Computed values

r2SCAN+rVV10 run on HoRh(110)/ZrGeTe₄(010) interface (remark: this method failed a lab check: work of separation) finished: work of separation = 1.37 J m⁻²
r2SCAN+rVV10 run on CaF₂(111)/Na₂O(111) interface, fit 2 finished: work of separation = 0.224 J m⁻², shortest interfacial contact distance = 2.29 Å, interface dipole Δ = 0.151 eV
r2SCAN+rVV10 run on R-3c GaF3(10-14) on Pn-3m Ag2O(100) finished: shortest interfacial contact distance = 1.79 Å, interface dipole Δ = 3.18 eV
r2SCAN+rVV10 with HSE06 band edges run on Ti₃Al(101̄0)/Pb₂O₃(102̄) Schottky contact (remark: this method failed a lab check: a barrier's change between two metals on one substrate) finished: Ec − EF at the interface = 0.188 eV, EF − Ev at the interface = 1.80 eV
HSE06 with r2SCAN's spin-orbit shift run on WSTe on MoTe2 finished: theoretical band gap Eg of MoTe₂ = 1.37 eV, theoretical band gap Eg of WSTe = 1.65 eV
r2SCAN+rVV10 run on Pnma BaH2(011) on P63/mmc WSe2(0001), fit 2 finished: work of separation = 0.332 J m⁻², shortest interfacial contact distance = 2.84 Å, interface dipole Δ = -0.253 eV
r2SCAN+rVV10 with HSE06 band edges run on SrCN₂(011̄2) covered by InGaAs₂(001) [zincblende (100)] finished: valence band lineup (InGaAs₂ measured from SrCN₂) = 2.25 eV, conduction band lineup (InGaAs₂ measured from SrCN₂) = -1.60 eV
r2SCAN+rVV10 with HSE06 band edges run on Fm-3m Al(110) on Ibam Ba2ZnAs2(010) (remark: this method failed a lab check: a barrier's change between two metals on one substrate) finished: Ec − EF at the interface = 0.188 eV, EF − Ev at the interface = 0.929 eV